Computed values

BaBS3 (space group P21/c) | r²SCAN | G: 13 GPa | E: 34 GPa
K6BaBr8 (space group Fm-3m) | r2SCAN+rVV10 | density: 2.96 g/cc | energy relative to competing phases: 39 meV/atom | E$_{coh}$: 3.36 eV/atom
TcSi$_{15}$C$_{16}$ (space group I$\bar{4}$3m, cubic) | r²SCAN | mean atomic volume: 11 Å3/atom
Sc$_{17}$Ir$_6$MoO$_{36}$ (space group P1, triclinic) | r²SCAN | G: 63 GPa | E: 171 GPa